Simulation summary

crystal	space group	system	theory	remark	result
monoclinic HfO2	P21/c	Ba on Hf's site next to S on O's site, charge -1, spin 1/2, on the O site with 3 Hf at a mean 2.08 Å, about C1 symmetry, nucleus: Ba with 6 O at 2.36 to 2.61 Å and 1 S at 2.97 Å, part of the defect, 2.97 Å from the atom with the most spin	HSE06	this charge is never the stable one	e²qQ/h of ¹³⁷Ba 107 MHz; quadrupolar asymmetry parameter η_Q 0.28; Voronoi spin population of the atom 0.025 electrons; local s-channel spin population (PAW-sphere projection) 0.001 electrons; l = 1 component of the spin population in the atom's PAW sphere 0.010 electrons; d-orbital spin population in the atom's PAW sphere 0.010 electrons
Al(CH3)2 adsorbed on Al/Sc-terminated Al3Sc(111) precovered with 3.0 (Cp) per nm²	-	2.03 nm² cell	optB88-vdW//rev-vdW-DF2	the same calculation in rev-vdW-DF2 missed its lab check on clean surfaces; the surface itself rearranges; may include a further rebuilding of the surface	ΔE_f (vs. Al(s), CH4(g), H2(g)) 0.36 eV
Nb3Al	Pm-3n	free-standing 0.59 nm diameter [100] nanowire, 8 atoms per repeat, as Al2Nb6	r²SCAN	magnetic here, unlike the bulk, perhaps spuriously; functionals differ widely on its moments; another spin state competes	maximum magnetic moment per atomic site 0.47 μ_B; minimum local magnetic moment (negative if antiparallel to the largest) -0.01 μ_B; sum of local magnetic moments per 8-atom cell 0.91 μ_B
migration of F along a Σ3 [1-10](111) symmetric tilt grain boundary in fcc-Rh	-	-	RPBE	the same calculation in r2SCAN missed its lab check	energy penalty for substitutional occupancy by F relative to its most stable state there 0.00 eV; energy of the F–vacancy complex on Rh sites above the most stable F configuration there 0.52 eV; relative energy of interstitial F, referenced to the most stable F state there 1.57 eV